Compound & Space group & Functional & Remark & High-frequency dielectric constant & expt. \\
\hline
Cd1 S1 & P6$_{3}$mc, hexagonal & r²SCAN & a coarse k-mesh leaves it low & 5.3 & Cd1 S1 (wurtzite, P63mc): electronic permittivity 5.32 (298 K) \\